Calculations on Sn5SbAs6 [Cm] (biaxial ε∥ = -1%, (100) plane) with PBE yield a density of states within about 0.4 eV of the Fermi level of 0.397 states/eV per atom, an energy relative to the unstrained cell of 1.058 meV/atom and a mean in-plane stress, positive in tension of -0.632 GPa.